Task: estimate the r2SCAN on HSE06 geometries result for C on B's site next to C on B's site in BN (F-43m) (charge -1, spin 1/2, about C1 symmetry, nucleus: B with 4 N at 1.53 to 1.56 Å, 2.5 Å from the atom with the most spin) (remark: this charge is never the stable one; the sign means little, as η is near 1).
Answer: CQ(¹¹B) 0.37 MHz